DFT results

With r2SCAN+rVV10, we obtain for the cesium cobalt chromium sulfide Cs$_2$CoCrS$_4$ in Fddd an enthalpy of formation of -1.07 eV/atom.
Calculations on the yttrium palladium silicide Y$_2$Pd$_{21}$Si$_6$ in Fm$\bar{3}$m with r²SCAN yield an enthalpy of formation of -0.73 eV/atom.
Calculations on β2-F$_6$Na$_2$U with r2SCAN+U yield an enthalpy of formation of -3.60 eV/atom.
With r2SCAN+rVV10, we obtain for Br$_4$Cs$_2$I$_2$Pd in I4/mmm an enthalpy of formation of -1.12 eV/atom.
Calculations on GeNSc$_4$Si in Cmcm with r²SCAN yield an enthalpy of formation of -1.17 eV/atom.
With r2SCAN+U, we obtain for NiCoAsO6 in P-31c an enthalpy of formation of -1.07 eV/atom.
Calculations on F$_4$H$_4$NSc in Pnma with r2SCAN+rVV10 yield an enthalpy of formation of -2.31 eV/atom. In the lab, F4H4NSc (phase not stated) shows a formation enthalpy of -2163 kJ/mol, or -2.242 eV/atom (298 K).
Calculations on intermetallic Sc$_6$RhPd$_2$ in Immm with r²SCAN yield an enthalpy of formation of -0.62 eV/atom.
With r2SCAN+rVV10, we obtain for Cl$_2$FRb$_3$ in Immm an enthalpy of formation of -2.44 eV/atom.
With r²SCAN, we obtain for the sodium magnesium hafnium oxide Na$_2$MgHfO$_4$ in P2/m an enthalpy of formation of -2.84 eV/atom.
With r2SCAN+U+rVV10, we obtain for the cesium thallium molybdenum chloride CsTl$_2$MoCl$_8$ in P2/m an enthalpy of formation of -1.24 eV/atom.
Calculations on intermetallic Fe$_2$CrAl in P4mm with r²SCAN yield an enthalpy of formation of 0.03 eV/atom.
Calculations on intermetallic MgGa$_5$ in Cm with r²SCAN yield an enthalpy of formation of 0.05 eV/atom.
With r2SCAN+rVV10, we obtain for As$_3$Ba$_6$Br$_2$I in C2/m an enthalpy of formation of -1.84 eV/atom.
Calculations on Ca2Mg2Zn in Cmc21 with r²SCAN yield an enthalpy of formation of -0.13 eV/atom.
With r²SCAN, we obtain for LaO$_2$SbSe in Cmcm an enthalpy of formation of -2.25 eV/atom.